Calculated properties

Formula	Case	Method	Remark	Transition-state energy referenced to the reactants at infinite separation [eV]	Transition-state energy relative to the adsorbed state [eV]	Reaction energy from the separated reactants to the adsorbed products [eV]	Reaction energy from the separated reactants to the separated products [eV]
amorphous SiO2 with 4.1 OH per nm²	reaction O-[C3H9Si]* + ZrCl4 → O-ZrCl3* + [C3H9Si]Cl at a full inhibitor layer of (dimethylamino)trimethylsilane (bound by SiMe3(NMe2) + H* → SiC3H9* + C2H7N; 2.8 per nm²), less one molecule per cell,, 1.45 nm² cell	ωB97M-V//r2SCAN+rVV10	not checked against measurements; one patch of a glass that a learned potential made; the slab has a lower form	0.45	1.50	-0.93	-0.29